Ti4C3Sb (P63/mmc) was studied in PET-MAD-S 1.6 (machine-learned potential), where its formation energy equals -0.96 eV per atom. Within DFT (PBEsol), CaZn2P2 (10-11) (P-3m1) (6.1 Å thick film) is found to have an electron affinity of 3.89 eV. Within GAM, Y3PtPd2In3 (10-10) (P-62m) (19.7 Å thick film) is found to have a work function of 3.31 eV. Sn substituting for In (site 2 of 3) in In3P2As (P-4m2) (1 in 24) was studied in HSE06 hybrid DFT (remark: doubtful: it includes the strain energy of another functional's geometry), where its substitution energy equals 1.38 eV.